Computed values

Cd6S5Se (C2/m, #12) by r²SCAN+SOC -> calculated band gap 0.50 eV
Y2Cu2Te (P-6m2) by PBEsol -> energy of formation -0.71 eV/atom